Computed values

Q: What does PBE+D3(BJ) give for ordered NaCl₀.₅Br₀.₅ (R3̄m, no. 166) (under biaxial strain of +1% in the (101̄0) plane)?
A: The computed min. direct gap is 4.362 eV.

Task: estimate the HSE06+D4 result for CaZn₃O₄ (R3m, no. 160) (uniaxial [112̄0] strain of -1.2%).
Answer: computed min. direct gap 2.671 eV

Task: estimate the PBE0 result for Cs₂LiBiCl₆ (Fm3̄m, no. 225) (4 GPa).
Answer: computed min. direct gap 5.770 eV

Q: What does GW (G0W0@PBE) give for InGaAlN₃ (Imm2, no. 44)?
A: The computed min. direct gap is 1.920 eV.

Task: estimate the HSE06 result for ordered Zr₀.₅Ti₀.₅I₄ (C2, no. 5) (under biaxial strain of -1.5% in the (100) plane).
Answer: computed min. direct gap 2.015 eV

Q: What does HSE03 give for titania (TiO₂) (P3₂21, no. 154)?
A: The computed min. direct gap is 4.803 eV.
As measured, TiO2 (anatase, I41/amd) has a smallest direct gap of 3.5 eV.

Q: What does PBEsol give for Mg4ZrSnO8 (P2/m)?
A: The computed min. direct gap is 3.502 eV.

Task: estimate the r2SCAN result for Pb3SnTe4 (P4/mmm).
Answer: computed min. direct gap 0.588 eV